trigonal Mn2Ga2Si (P-3m1), (0001) biaxial strain, ε = -2%; GGA-PBEsol; elastic strain energy 12.78 meV atom⁻¹; mean in-plane normal stress in the tension-positive convention -7.511 GPa